Computed values

Q: What does r²SCAN with HSE06 band edges give for Bi on Er's site in ErBi2O4Cl [P4/mmm] (in the growth that favours it most) (remark: further charges may be stable)?
A: The formation energy (EF = Eg/2) is -0.04 eV.